Within r2SCAN-D4/SMD//B3LYP-D4, ethylenediamine-assisted hydrolysis of the Si–O bond in the low-k organosilicate cluster model Si(CH3)3–OSiH3 in aqueous solution (3 further explicit waters, etchant at 1 mol/L, associative path) (remark: this method missed its lab check; the change with temperature is unreliable) is found to have a log10 of the Eyring rate per bond in s⁻¹ (80 °C, 1 mol/L of etchant) of -1.3.
Within harmonic transition-state theory on optB88-vdW//rev-vdW-DF2, the reaction AlH(N(CH3)2)* → Al(N(CH3)2)* + H* on Al-terminated RuAl(100) (remark: the same calculation in rev-vdW-DF2 missed its lab check on barriers) is found to have a log10 of the forward rate constant in s⁻¹ (200 °C) of 4.5, a log10 of the forward rate constant in s⁻¹ (300 °C) of 6.1, a log10 of the forward rate constant in s⁻¹ (400 °C) of 7.1 and a log10 of the backward rate constant in s⁻¹ (300 °C, per site at unit coverages) of 10.3.
an isolated pair of neutral C and Si atoms (lowest electronic state found, relative to the separate atoms) was studied in scalar-relativistic ωB97M-V (remark: not checked against measurements), where its interaction energy (0.7 Å apart) equals 85.73 eV, its interaction energy (0.8 Å apart) equals 54.75 eV, its interaction energy (0.9 Å apart) equals 34.66 eV, its interaction energy (1 Å apart) equals 20.64 eV, its interaction energy (1.1 Å apart) equals 10.95 eV and its interaction energy (1.2 Å apart) equals 4.578 eV.
The removal of one surface atom as SiCl2(g) on Si(110), with one H on each top Si atom, after adsorbing 1.6 HCl per nm² (1.25 nm² cell) was studied in rev-vdW-DF2//r2SCAN+rVV10 (remark: not checked against measurements; a rebuilt layer, which a real surface needn't reach; an upper bound), where its removal energy (at the easiest site found, with any ligands taken from the surface) equals 1.66 eV.
the bond scission of adsorbed SiHCH3 that gives CH3* and SiH* on Si-terminated MoSi2(112) with the tetragonal crystal structure was studied in harmonic transition-state theory on optB88-vdW//rev-vdW-DF2 (remark: the same calculation in rev-vdW-DF2 missed its lab check on barriers), where its log10 of the forward rate constant in s⁻¹ (200 °C) equals 0.4, its log10 of the forward rate constant in s⁻¹ (300 °C) equals 2.5 and its log10 of the forward rate constant in s⁻¹ (400 °C) equals 4.0.
Within r2SCAN-D4/SMD//B3LYP-D4 with no outer waters, the formation of the neutral complex [Pd(C2O4)(H2O)2] from [Pd(H2O)4]²⁺ and C2O4²⁻ with release of 2 H2O in aqueous solution (ligand, in any protonation state: oxalate) (remark: the same calculation in ωB97M-V/SMD missed its lab check; the method's mean absolute error on like measurements is 8.8 log units) is found to have a log10 of the binding constant at 25 °C of 27.6.
A surface Al atom (bonded to 9 Al, and to Al of the adsorbate; 0.1 Å above the adsorbate-free surface's top heavy atom) beside intact adsorbed AlCl3 on uncovered (111) face of aluminum (coverage 0.91 per nm²) was studied in r2SCAN ΔSCF on r2SCAN+rVV10 geometries (remark: its lab check passed, but had no case like this), where its core-level Al 2p3/2 binding energy (from the Fermi level, calibrated to one measured line) equals 72.41 eV, its core-level Al 2p3/2 binding-energy shift (relative to the substrate's own line) equals -0.24 eV, its initial-state part of the Al 2p3/2 shift (relative to the substrate's own line) equals -0.25 eV and its final-state (screening) part of the Al 2p3/2 shift (relative to the substrate's own line) equals 0.01 eV.
H interstitial near the amorphous Al2O3/amorphous InGa3Zn2O8 interface (0.6 Å into the amorphous InGa3Zn2O8 from interface 1, bonded to 1 O at charge +1, bonded to 1 Zn at charge -1) was studied in TASK (remark: one site in one model; the same calculation in HSE06 missed its lab check), where its effective correlation energy U (charge 0) equals -3.78 eV.